Computed values

At the r²SCAN+rVV10 level, KNbTe2 (10-11) (No. 194) shows a surface formation energy of 0.6 J/m^2. At the r2SCAN level, Mg3Ni3Al2 (P4/mmm) shows a formation enthalpy of -0.4 eV atom⁻¹.